Within DFT (r2SCAN), slip by 1/3[2-1-10] on (0001) in Mg in P6₃/mmc is found to have a length of the slip vector, b of 3.180 Å. Within DFT (r2SCAN), slip by 1/2[1-10] on (111) in CdTe in F4̄3m (on the shuffle plane, slip plane stretched equibiaxially by 2%) is found to have a length of the slip vector, b of 4.730 Å. Slip by 1/2[1-10] on (110) in CdS in F4̄3m was studied in DFT (r2SCAN), where its length of the slip vector, b equals 4.156 Å. Within DFT (r2SCAN), slip by 1/6[11-2] on (111) in Rh in Fm-3m (under 2% tensile biaxial strain in the plane) is found to have a length of the slip vector, b of 1.583 Å. Slip by 1/2[1-11] on (110) in RuAl in Pm3̄m (εzz = +3% (z ∥ plane normal), enthalpy at the corresponding fixed σzz) was studied in DFT (r2SCAN), where its length of the slip vector, b equals 2.584 Å. Within DFT (r2SCAN), slip by 1/3[1-100] on (0001) in Si in P6₃/mmc (glide-type plane, not shuffle) is found to have a length of the slip vector, b of 2.212 Å. Slip by 1/2[1-11] on (011) in CuAl₂ in I4/mcm (glide plane in the 1.19 Å interlayer gap) was studied in DFT (r2SCAN), where its length of the slip vector, b equals 4.875 Å. Within DFT (r2SCAN), slip by 1/6[11-2] on (111) in AlSb in F4̄3m (twinning GSFE path, glide set, starting from a crystal with an intrinsic stacking fault on the adjacent plane) is found to have a length of the slip vector, b of 2.522 Å. Slip by 1/2[1-10] on (111) in InAs in F4̄3m (on the shuffle plane, slip plane stretched equibiaxially by 2%) was studied in DFT (r2SCAN), where its length of the slip vector, b equals 4.406 Å. Within DFT (r2SCAN), slip by 1/2[110] on (001) in AlAs in F4̄3m (glide plane in the 1.42 Å interlayer gap) is found to have a length of the slip vector, b of 4.016 Å. Within DFT (r2SCAN), slip by 1/2[1-10] on (111) in ZnS in F-43m (in the shuffle set, with 2×10²⁰ free holes per cm³) is found to have a length of the slip vector, b of 3.812 Å. Within DFT (r2SCAN), slip by 1/3[2-1-10] on (0001) in SiC in P6₃mc (4H stacking, slip between the widely spaced planes (shuffle set)) is found to have a length of the slip vector, b of 3.078 Å. Slip by 1/2[1-10] on (001) in TiGe2 in Fddd (between atomic planes 2.19 Å apart, axes b < a < c) was studied in DFT (r2SCAN), where its length of the slip vector, b equals 4.992 Å. Slip by 1/2[1-10] on (111) in C in Fd3̄m (on the shuffle plane, slip plane stretched equibiaxially by 2%) was studied in DFT (r2SCAN), where its length of the slip vector, b equals 2.568 Å. Slip by 1/3[1-100] on (0001) in CdSe in P63mc (in the glide set) was studied in DFT (r2SCAN), where its length of the slip vector, b equals 2.506 Å. Within DFT (r2SCAN), slip by 1/3[1-100] on (0001) in AlN in P6₃mc (glide set, electron-doped to 10×10²⁰ e⁻/cm³) is found to have a length of the slip vector, b of 1.794 Å.